[HISS] orthorhombic VCaO3 [#62], (100)-oriented surface, 10.6 Å slab: maximum local spin moment = 1.105 Bohr magnetons
[r2SCAN meta-GGA] tetragonal Zr3Mg [#123]: average DOS within approximately ±0.4 eV of the Fermi level = 0.925 states/eV per atom
[r2SCAN meta-GGA] tetragonal AlBAs2 [#115], substitutional selenium on the arsenic site (next to 2 Al and 2 B), 1 out of 16: unit-cell parameter a = 3.686 angstrom, cell length c = 10.67 angstrom, average of the 4 shortest interatomic distances from the doping site = 2.369 angstrom, change in cell volume per atom = 0.379 %
[HSE06 hybrid DFT] tetragonal ZrHfCN [#99], substitutional tin on the zirconium site (next to 2 C and 4 N), 1 out of 12: substitution energy = 6.26 eV
[DFT-LDA] tetragonal Ni5TiSi [#123], substitutional iron on the nickel site (12-fold site), 1 out of 20 (remark: doubtful: it includes the strain energy of another functional's geometry): substitution energy = 0.57 eV
[r2SCAN meta-GGA] orthorhombic WV [#74]: unit-cell parameter a = 3.084 angstrom, unit-cell edge length b = 4.306 angstrom, cell length c = 8.768 angstrom, mass density = 13.39 g cm⁻³, avg. NN distance rNN = 2.648 angstrom, min. internuclear distance = 2.648 angstrom
[DFT (PBEsol)] orthorhombic CuCsSe [#63], (100)-oriented surface, 8.2 Å slab: surface energy γ = 0.32 J m⁻²
[WC] orthorhombic ordered Mg0.5Zn0.5Se [#26], (010)-oriented surface, 14.2 Å slab (remark: doubtful: it includes the strain energy of another functional's geometry): surface energy γ = 0.48 J m⁻²
[DFT (PBEsol)] monoclinic ordered Sn0.25Si0.75 [#12], neutral tin self-interstitial, 32-atom simulation cell, Si-rich chemical potentials: formation energy = 1.00 eV
[MACE-MPA-0 (machine-learned potential)] monoclinic CrCa2SbO6 [#14]: lowest Γ-point phonon frequency excluding acoustic modes (imaginary reported as negative) = 109.3 cm⁻¹
[r2SCAN meta-GGA] Zr3Nb4N7 [Cm], neutral Zr vacancy (site 2 of 3), 42-atom cell: average outward displacement of the defect's nearest neighbors = 0.088 angstrom, largest atomic shift in the host crystal = 0.430 angstrom
[r2SCAN+D3(BJ)] 1T-NbS2, substitutional gold on the niobium site, 1 out of 9: substitution energy = 4.73 eV
[HSE06 hybrid DFT] monoclinic Ni8YLa3 [#8], neutral nickel vacancy (site 4 of 4), pure-element reservoirs, 36-atom supercell (remark: doubtful: it includes the strain energy of another functional's geometry): formation energy = 1.61 eV
[DFT (PBEsol)] triclinic BiY6P2Te3 [#2], neutral yttrium vacancy (next to 1 Bi, 2 P and 3 Te), pure-element reservoirs, 36-atom supercell: formation energy = 2.95 eV
[r2SCAN+rVV10] orthorhombic MoTa2ZrS8 [#25], neutral antisite molybdenum on the tantalum sublattice (site 1 of 2), pure-element reservoirs, 24-atom supercell (remark: doubtful): formation energy = 0.96 eV
[HSE06+BSE] orthorhombic BeMg3C4N8 [#23]: binding energy Eb of the lowest-energy direct exciton = 1.274 eV, refractive index n at 589 nm with electron-hole interaction = 1.823
[r2SCAN meta-GGA] monoclinic HfSc3LuN4 [#8]: average DOS within approximately ±0.4 eV of the Fermi level = 0.324 states/eV per atom, mixing energy relative to Sc4HfN4 and Lu4HfN4 in the I4/m structure = 11.71 meV/atom
[r2SCAN+D4] Li2CdTl [F-43m], (110) surface, 9.5 Å film: average DOS within approximately ±0.2 eV of the Fermi level = 0.384 states/eV per atom
[DFT (PBEsol)] orthorhombic ordered TaW0.75Mo0.25 [#47], substitutional hafnium on the tantalum site (next to 4 Mo and 4 W), 1 out of 16: substitution energy = 0.60 eV
[SevenNet-l3i5 (machine-learned potential)] cubic FeSi [#221], substitutional zinc on the silicon site, 1 out of 16: substitution energy = 0.87 eV
[PBEsol+DMFT] tetragonal NiPt4Fe4Mn [#99], substitutional gold on the platinum site (site 3 of 4), 12.5% Au substitution (remark: not the ground state): maximum PM-phase persistent d-shell moment = 3.734 Bohr magnetons, largest unscreened (instantaneous) d-shell local moment = 3.863 Bohr magnetons
[r2SCAN meta-GGA] monoclinic AlAg [#12], neutral antisite aluminum on the silver sublattice (next to 8 Ag and 4 Al), 24-atom simulation cell: average outward displacement of the defect's nearest neighbors = -0.019 angstrom, largest atomic shift in the host crystal = 0.087 angstrom
[PBEsol+D3(BJ)] AgBS2, film with its surfaces parallel to the (100) planes, thickness ≈ 13 Å, indices referred to the ordered cell, Te substituted for the outermost S: electron affinity (EA) = 4.08 eV
[BLYP] monoclinic Zn2Hg2S3Se [#8], substitutional bromine on the selenium site, 1 out of 4 (remark: doubtful: it includes the strain energy of another functional's geometry): substitution energy = 0.39 eV
[HSE06 hybrid DFT] cubic Fe3As [#221], (111)-oriented surface, 6.2 Å slab: total magnetic moment per atom = 2.25 Bohr magnetons per atom
[HSE06 hybrid DFT] InGaAl4P2Sb4 [Cm]: aggregate compressional wave velocity VP = 5.040 km/s, polycrystalline transverse sound velocity = 2.882 km/s, ΘD (elastic) = 318.2 K
[SCAN] BC2V6 [R-3] (remark: doubtful: it includes the strain energy of another functional's geometry): mixing energy relative to CV2 and BV2 in the P-3m1 structure = 2.008 meV/atom
[HISS] orthorhombic SnTi3C [#63], neutral tin vacancy, 30-atom simulation cell: average DOS within approximately ±0.4 eV of the Fermi level = 0.500 states/eV per atom
[r2SCAN+rVV10] Hf3ZrO2 [C2/m]: average DOS within approximately ±0.4 eV of the Fermi level = 0.350 states/eV per atom, mixing energy relative to Zr2O and Hf2O in the Pnnm structure = 1.790 meV/atom
[r2SCAN meta-GGA] tetragonal MoV2O6 [#136], (100)-oriented surface, 9.3 Å slab (remark: doubtful: differences from other cells or methods may come from unequal k-meshes, smearings or other settings): maximum local spin moment = 1.214 Bohr magnetons
[DFT (PBEsol)] tetragonal GaPtNb6 [#139], (100)-oriented surface, 7.1 Å slab: surface energy γ = 2.23 J m⁻²
[r2SCAN meta-GGA] NbSi4C5 [I-4m2], Ge substituting for C (site 2 of 3), 1 in 25: average DOS within approximately ±0.4 eV of the Fermi level = 0.284 states/eV per atom